Calculations on ordered ZnSn₀.₅Si₀.₅As₂ (I4̄) with r²SCAN yield a rms displacement along one axis (Si, 0 K) of 4.8 pm, a rms displacement along one axis (Si, 300 K) of 8.6 pm, a rms displacement along one axis (Zn, 0 K) of 4.8 pm, a rms displacement along one axis (Zn, 300 K) of 10.7 pm, a rms displacement along one axis (As, 0 K) of 4.1 pm and a rms displacement along one axis (As, 300 K) of 8.9 pm.